Calculations on substitutional zirconium on the silicon site in RhSi (rhodium silicide) (space group Pnma, #62) (Δμ<sub>i</sub> ≤ 0 and vacancy E<sub>f</sub> ≥ 0 as the only bounds on the rich limits, no limits from other compounds) with RPBE on r2SCAN geometries (remark: not checked against measurements) yield a solution energy (Rh-rich, Zr from bulk Zr) of -0.18 eV and a solution energy (Si-rich, Zr from bulk Zr) of 1.40 eV.